DFT results

LaLuAl$_{2}$O$_{6}$ (No. 123), P = 6 GPa
functional: DFT-r2SCAN
remark: doubtful
directionally averaged hole effective mass (harmonic mean): 0.860 m₀

Al$_{4}$C$_{2}$SSe (No. 82)
functional: DFT-HSE06
effective mass of electrons: 0.31 m₀

Ga$_{2}$AlB$_{2}$P$_{5}$ (No. 160), [0001] axis strained by +2%, remaining dimensions unchanged
functional: DFT-PBEsol
directionally averaged hole effective mass (harmonic mean): 0.308 m₀
E$_{strained}$ − E$_{unstrained}$: 5.010 meV per atom
uniaxial stress (tension positive): 4.822 GPa

Mg4Sc5Ni (P4/mmm), +2% uniaxial strain along [001], other dimensions held
functional: DFT-PBEsol
DOS within ~0.2 eV of E$_{F}$: 1.036 states/eV per atom
E$_{strained}$ − E$_{unstrained}$: 1.616 meV per atom
uniaxial stress (tension positive): 1.319 GPa